Simulation summary

Ti$_4$GeC$_2$S in Amm2 | r2SCAN meta-GGA | electronic density of states near the Fermi level (within about 0.4 eV) 0.372 states/eV per atom
A15 Mo$_3$Si, $\mathrm{Ca_{Mo}}$ defect, substituted fraction x = 1/24 | r²SCAN+D3(BJ)-ATM | electronic density of states near the Fermi level (within about 0.4 eV) 0.461 states/eV per atom
Sc$_2$TiRh$_5$B$_2$ in P4/mbm, $\mathrm{C_{B}}$ defect, substituted fraction x = 1/8 | BLYP | electronic density of states near the Fermi level (within about 0.4 eV) 0.375 states/eV per atom
TaNbMoWSe8 in Pm | HSE06+D3(BJ) (remark: doubtful: the cells may differ in a second way, such as a distortion that only some of them made, so their differences needn't come from the stated change) | electronic density of states near the Fermi level (within about 0.4 eV) 0.268 states/eV per atom
Y3AsTe2 in P-3m1, neutral Te vacancy, 54-atom cell | r²SCAN+SOC | electronic density of states near the Fermi level (within about 0.4 eV) 0.470 states/eV per atom
Ta3Nb2Ge in Cmmm | rev-vdW-DF2 | electronic density of states near the Fermi level (within about 0.4 eV) 0.787 states/eV per atom
Mg6GaAl in P4/mmm, neutral Ga-on-Al antisite, 64-atom cell | r2SCAN meta-GGA (remark: doubtful) | electronic density of states near the Fermi level (within about 0.4 eV) 0.349 states/eV per atom
FeNiAs in P31m | r2SCAN meta-GGA (remark: not the ground state) | electronic density of states near the Fermi level (within about 0.4 eV) 0.604 states/eV per atom | near-E$_F$ spin polarization -27.21 % | max. atomic spin moment m$_s$ 2.880 Bohr magnetons
YNi$_{11}$Si in C2/m, neutral $\mathrm{N_{i}}$ defect, simulation box of 26 atoms | r2SCAN meta-GGA | electronic density of states near the Fermi level (within about 0.4 eV) 1.008 states/eV per atom | near-E$_F$ spin polarization -53.13 % | total spin moment per cell 9.583 Bohr magnetons | max. atomic spin moment m$_s$ 0.667 Bohr magnetons
Ag7In in Fm-3m, Cd substituting for In, 1 in 4 | HSE06 hybrid DFT | electronic density of states near the Fermi level (within about 0.4 eV) 0.219 states/eV per atom
Pt$_3$Ni$_2$CuAl$_6$ in P2/m, $\mathrm{Au_{Ni}}$ defect, substituted fraction x = 1/4 | DFT (PBEsol) | electronic density of states near the Fermi level (within about 0.4 eV) 0.304 states/eV per atom
TaFeB$_4$ in P6/mmm, neutral $\mathrm{Fe_{Ta}}$ defect, simulation box of 24 atoms | r2SCAN meta-GGA | electronic density of states near the Fermi level (within about 0.4 eV) 0.389 states/eV per atom | near-E$_F$ spin polarization -48.64 % | total spin moment per cell 10.13 Bohr magnetons | max. atomic spin moment m$_s$ 3.140 Bohr magnetons